Calculated properties

When a single Zn adatom on bare tetragonal W2N(001), of the β-Mo2N type is calculated with r2SCAN+rVV10 (remark: this method missed its lab check on barriers; the slab's magnetism may be an artefact; the surface is metastable, as it has a lower form), the lowest hopping diffusion barrier is 0.828 eV and the Ea for hopping along the second-fastest diffusion direction is 0.828 eV.
We ran HSE06 on polar orthorhombic (Pca21) Hf0.5Zr0.5O2 with Sc on 6.25% of the cation sites and Cl on 3.12% of the anion sites (stress-free, one quasi-random Hf15Zr15Sc2O62Cl2 cell) (remark: not checked against measurements) and found that its isotropic aggregate bulk modulus, (KV + KR)/2 is 191 GPa and its shear modulus (Voigt–Reuss–Hill average) is 104 GPa.
When Be_i in amorphous Ru72B28 (relaxed from the largest voids, mean over sites) is calculated with r2SCAN (remark: a learned potential made the glass), the Be magmom, relaxed site is 0 Bohr magnetons and the minimum interatomic distance to Be at its resting site is 2.07 angstrom.
When the surface reaction CHCHCCHCHCHCC_ads → CHCHCCCHCHCC_ads + H_ads on single-crystal Rh(100) is calculated with optB88-vdW//rev-vdW-DF2 (remark: not checked against measurements), the ΔEr (each adsorbed species calculated separately) is 0.28 eV.
When Cu6Sn5 (C2/c) (η′-phase structure, axes b < c < a, β = 98°, in shear on (100) along [010], other stresses relaxed) is calculated with PBEsol, the τ_true at shear strain γ = 1.4% is 0.57 GPa, the τ_true at shear strain γ = 3.5% is 1.42 GPa, the τ_true at shear strain γ = 7% is 2.83 GPa, the τ_true at shear strain γ = 10.5% is 4.24 GPa, the τ_true at shear strain γ = 14% is 5.49 GPa and the τ_true at shear strain γ = 17.5% is 6.10 GPa.
We ran r2SCAN on HSE06 geometries on Ni on La's site in hexagonal La2O3 (P-3m1) (charge -1, spin 1, about C3v symmetry, nucleus: Ni with 4 O at 2.00 to 2.03 Å, part of the defect and with the most spin) and found that its spin density integrated over the atom's Voronoi cell is 1.708 electrons.
When gaseous CoEt(CO)4 (name: tetracarbonyl(ethyl)cobalt) is calculated with G0W0@ωB97X-D3(BJ)//ωB97X-D3(BJ) (remark: not checked against measurements), the ionisation energy of occupied level 13, counted from the highest, degenerate levels grouped is 17.0 eV, the ionisation energy of occupied level 14, counted from the highest, degenerate levels grouped is 19.0 eV, the ionisation energy of occupied level 15, counted from the highest, degenerate levels grouped is 19.6 eV, the ionisation energy of occupied level 16, counted from the highest, degenerate levels grouped is 20.2 eV, the ionisation energy of occupied level 17, counted from the highest, degenerate levels grouped is 23.9 eV and the ionisation energy of occupied level 18, counted from the highest, degenerate levels grouped is 35.1 eV.
We ran HSE06-D3(BJ)//r2SCAN+rVV10 on the reaction In (adatom) + Ge (top layer) → In (top layer) + Ge (adatom) (an adatom's exchange into the top layer) on adsorbate-free Ge(001)-(2×1) (2.56 nm² cell) (remark: not checked against measurements) and found that its reaction energy is 0.44 eV.
When the Sc(Zr)–Si(Zr) center in m-ZrO2 (charge -1, C1 symmetry, local vibrational mode: the 3rd highest of 3, mainly a stretch of O-Si) is calculated with RPBE at r2SCAN's lattice (remark: its lab check passed, but had no case like this), the harmonic vibrational frequency is 824 cm⁻¹.
When gaseous CuCp(OH2) (name: aqua(cyclopentadienyl)copper) is calculated with G0W0@ωB97X-D3(BJ)//ωB97X-D3(BJ) (remark: not checked against measurements), the ionisation energy of occupied level 7, counted from the highest, degenerate levels grouped is 12.9 eV, the ionisation energy of occupied level 8, counted from the highest, degenerate levels grouped is 14.8 eV, the ionisation energy of occupied level 9, counted from the highest, degenerate levels grouped is 16.9 eV, the ionisation energy of occupied level 10, counted from the highest, degenerate levels grouped is 16.9 eV, the ionisation energy of occupied level 11, counted from the highest, degenerate levels grouped is 20.7 eV and the ionisation energy of occupied level 12, counted from the highest, degenerate levels grouped is 21.5 eV.
We ran ωB97M-V//r2SCAN+rVV10 on the reaction Ca* + ZrCl4(g) → [1 Zr in Ca's place, with 2 Cl adsorbed]* + CaCl2(g) at a top Ca atom (originally bonded to 5 O) on bare CaO(100) (1.37 nm² cell) (remark: not checked against measurements) and found that its energy change of the conversion reaction is -2.60 eV.
When N_O with added H near the a-Al2O3/a-InGaZnO4 interface (2.7 Å into the amorphous Al2O3 from interface 1) is calculated with HSE06 (remark: one site in one model; the passivant doesn't stay bonded at the defect; this method missed its lab check), the A_iso(14N) of the atom with the highest spin population, q = +3 is 30.4 MHz.
We ran ωB97M-V//ωB97X-D3(BJ) on an intermediate in the gas-phase ligand metathesis InF3 + SnCl4 → InClF2 + SnCl3F (singlet, with both the old and the new bonds) (remark: not checked against measurements) and found that its H_rel (298 K, separated reactants as zero) is -91.4 kJ/mol.
When an O atom (bonded to 2 In and 1 Ga; 3.59 Å from the defect) at an O vacancy (charge 0; the missing O was bonded to 4 In; nearest metals In at 1.8 Å, In at 2.1 Å, In at 2.3 Å, In at 2.7 Å and Ga at 3.7 Å) in amorphous InGaO_x (In/Ga = 2/1) is calculated with HSE06 on r2SCAN geometries (remark: such values missed their lab check; a learned potential made the glass), the ¹⁷O quadrupolar coupling constant C_Q is 5.72 MHz.
We ran LC-ωPBE-D3(BJ)/SMD//B3LYP-D4 on Ge-Sn bond oxidation in an aqueous medium with H2O2 as the oxidizing agent (GeSn represented by a GeH2(OH)-SnH3 cluster) (3 further explicit waters, etchant at 1 mol/L, multistep oxidation) (remark: this method missed its lab check; the change with temperature is unreliable) and found that its log10 of the per-bond transition state theory rate in s⁻¹ at 80 °C in 1 M etchant is -10.0.
When Si on Ge's site next to Si on Ge's site in alpha-quartz GeO2 (P3121) (charge 0, C1 symmetry, local vibrational mode: the 2nd highest of 16) is calculated with RPBE at r2SCAN's lattice (remark: its lab check passed, but had no case like this), the harmonic vibrational frequency is 995 cm⁻¹.
We ran HSE06 on r2SCAN+rVV10 geometries on MoS2 (2H polytype, P63/mmc) containing 7.7×10²⁰ C atoms per cm³ on 2.08% of its S lattice sites (bulk layered crystal, periodic array of neutral dopants, at the undoped r2SCAN+rVV10 lattice, no spin-orbit coupling) (remark: not checked against measurements) and found that its calculated band gap Eg of the undoped host is 1.489 eV.
We ran LDA on r2SCAN+rVV10 geometries on a free-standing (111) slab of polar orthorhombic (Pca21) Hf0.5Zr0.5O2 with 6 cation layers (polar axis c, Hf and Zr in alternate planes, with 1 × (OH⁻ added on the positive face and H⁺ added on the negative face), doped with 1 Sr for Hf and 1 O vacancy per 45 Å² cell, dopants in the outermost cation layer at the polarization's positive face) (remark: not checked against measurements; includes a lasting rearrangement of the host) and found that its solution energy relative to rock-salt SrO and monoclinic HfO2 is -1.841 eV per Sr.
When the Bi(Si)–Pt(Si) center in c-Si (charge +1, atom: Bi with 3 Si at 2.57 to 2.65 Å and 1 Pt at 2.62 Å, part of the defect) is calculated with r2SCAN ΔSCF (remark: such values missed their lab check, which had only other elements; the ground state's spin is unsure; one k-point can split like atoms by about 0.3 eV; the frozen core may make Bi's shifts too large), the ΔEB(Bi 4f) relative to Bi_Si (q = +1) is -0.45 eV, the initial-state term of ΔEB(Bi 4f) (reference: Bi on the Si site, defect charge +1) is -0.33 eV and the final-state screening term in ΔEB(Bi 4f) relative to Bi_Si(q = +1) is -0.12 eV.
We ran optB86b-vdW on a parallel bilayer of GaSe-type GaTe in AbbA BccB stacking (sites lettered from the bottom, anions in capitals) (remark: not checked against measurements) and found that its calculated band gap is 0.9 eV.
We ran r2SCAN on Cr on Al's site at the threading edge (a-type) dislocation in AlN (P63mc) (Burgers vector 1/3⟨11-20⟩, line along [0001], glide plane (1-100), core structure: 4 ring, one defect per 10.0 Å of line) (remark: this method missed its lab check in Si; the clean core has a lower form, which was corrected for) and found that its dislocation binding energy of the defect with charge 0, positive if attractive is 2.03 eV, its dislocation binding energy of the defect with charge +1, positive if attractive is 0.77 eV and its dislocation binding energy of the defect with charge -1, positive if attractive is 2.56 eV.
When C_O with added H near the a-Al2O3/a-InGaZn4O7 interface (1.9 Å into the amorphous InGaZn4O7 from interface 1) is calculated with HSE06 (remark: one site in one model; includes a wider rearrangement of the stack; an unsure charge correction; the passivant doesn't stay bonded at the defect; not checked against measurements), the Eb (positive if bound) vs. interstitial H 6.9 Å into amorphous InGaZn4O7, EF at the valence band maximum of amorphous InGaZn4O7 is -0.50 eV and the binding energy relative to interstitial H 6.9 Å into amorphous InGaZn4O7, bound positive, midgap Fermi level of amorphous InGaZn4O7 is -0.50 eV.
We ran r2SCAN on an O atom (bonded to 2 Ga and 1 Zn; 2.88 Å from the defect) at an O vacancy holding one H (charge -1; as H on metal; the missing O was bonded to 1 Ga and 3 Zn; nearest metals Ga at 1.6 Å, Zn at 1.8 Å, Zn at 2.1 Å, Zn at 2.7 Å and Ga at 3.2 Å) in amorphous GaZnO_x (Ga/Zn = 1/5) (remark: such values missed their lab check; a learned potential made the glass; metals trap two of the electrons, and in HSE06 such forms are almost never as stable as charge +1) and found that its ¹⁷O quadrupolar coupling constant C_Q is 5.93 MHz and its η (EFG) is 0.52.
When the Cl(S)–Mo(W) center in 2H-WS2 (P63/mmc) (2H polytype, at the measured lattice, charge +1, atom: Cl with 1 Mo at 2.46 Å, 2 W at 2.46 Å and 7 S at 3.16 to 3.18 Å, part of the defect) is calculated with HSE06 ΔSCF on r2SCAN geometries (remark: such values missed their lab check, which had only other elements), the ΔEB(Cl 2p) relative to Cl_S (q = +1) is -0.11 eV.
We ran r2SCAN+rVV10 + harmonic transition-state theory on rescaled r2SCAN geometries and vibrations on interstitial fluorine (F(i)) diffusion in TiB2 (P6/mmm) (in the slowest direction, along [001]) (remark: not checked against measurements; most of the impurity would be trapped at vacancies, so a measured diffusivity would be lower) and found that its log10 of the diffusion coefficient in m²/s at 100 °C is -38.2, its log10 of the diffusion coefficient in m²/s at 400 °C is -23.7, its log10 of the diffusion coefficient in m²/s at 800 °C is -17.0, its Arrhenius activation energy Ea of diffusion at 400 °C is 2.40 eV and its log₁₀[D₀/(m² s⁻¹)] at 400 °C is -5.7.
We ran harmonic transition-state theory on RPBE//rev-vdW-DF2 on the reaction SiFN(CH3)2* → N(CH3)2* + SiF* on Co/Si-terminated CoSi2(110) and found that its log10 of the reverse reaction rate per site in s⁻¹ at unit coverages and 300 °C is 4.9.
We ran G0W0@ωB97X-D3(BJ)//ωB97X-D3(BJ) on gaseous W(CO)(NO) (name: carbonyl(nitrosyl)tungsten) (remark: not checked against measurements) and found that its ionisation energy of occupied level 7, counted from the highest, degenerate levels grouped is 14.5 eV, its ionisation energy of occupied level 8, counted from the highest, degenerate levels grouped is 14.9 eV, its ionisation energy of occupied level 9, counted from the highest, degenerate levels grouped is 15.0 eV, its ionisation energy of occupied level 10, counted from the highest, degenerate levels grouped is 15.3 eV, its ionisation energy of occupied level 11, counted from the highest, degenerate levels grouped is 15.4 eV and its ionisation energy of occupied level 12, counted from the highest, degenerate levels grouped is 16.2 eV.
When HfO2 in the tetragonal P42/nmc phase with 6.25% aluminum and 6.25% tantalum substitution on the cation sublattice (clamped to the polar phase's (001) plane at 0% biaxial strain, in its own lowest orientation, one quasi-random Hf28Al2Ta2O64 cell) is calculated with LDA (remark: the same calculation in r2SCAN+rVV10 missed its lab check; the tetragonal cell is distorted, and is tetragonal only on average), the energy relative to the polar orthorhombic Pca2_1 film is 35.9 meV per formula unit.
We ran HSE06 on an Al vacancy near the interface of SiO2 on the polar faces of Al0.25Ga0.75N (0.6 Å into the Al0.25Ga0.75N from interface 1, the metal face, (0001), of Al0.25Ga0.75N against SiO2, at a site bonded to 3 N + 1 O) (remark: one site in one model; includes a wider rearrangement of the stack; this method missed its lab check; includes rebonding) and found that its configuration-coordinate difference ΔQ between the +2 and -1 charge states is 21.4 amu^½ Å.
We ran PBEsol ΔSCF on r2SCAN+rVV10 geometries on a Si atom (in H6NSi2; bonded to 3 H and N; one of 2 alike) of reacted trisilylamine (split into SiH3 (on Ge) and H6NSi2 (on Si)) on bare Si0.5Ge0.5(100), with buckled dimers (p(2×2)) (coverage 0.82 per nm²) (remark: its lab check passed, but had no case like this; one random arrangement of the alloy; other products may be lower) and found that its Si 2p3/2 core-level binding energy (CLBE, from the surface's pre-adsorption vacuum level, aligned to one measured peak) is 105.57 eV and its silicon 2p3/2 core-electron binding energy shift (ΔCEBE) from the same level in the substrate is 1.28 eV.
When N on Te's site in BiSbTe3 (P2/m) (an ordered alloy, on the 2n site with 1 Sb + 2 Bi neighbours at a mean 3.04 Å, in the growth that favours it most, with chemical potentials relative to the elements of -1.03 eV for N and -0.22 eV for Te) is calculated with r2SCAN+rVV10 with HSE06 band edges + a hydrogenic model with r2SCAN's band mass (remark: an unsure finite-size correction; not checked against measurements), the formation energy E_f of the defect with charge 0 for a Fermi level at the top of the valence band is 3.42 eV.
When an O atom (bonded to C and Ru; O-C 1.27 Å, O-Ru 2.05 Å) of intact adsorbed Ru(acac)3 on bare (0001)-oriented ruthenium surface (coverage 0.63 per nm²) is calculated with r2SCAN on r2SCAN+rVV10 geometries (remark: partly dissociated, with a bond stretched by over 18%; a charge-transfer final state, so the main line may lie higher), the final-state Bader charge of O, including the core-hole charge is -0.71 e and the ΔN_Bader of the adsorbate (core-hole state minus ground state, overestimates charge transfer) is 0.93.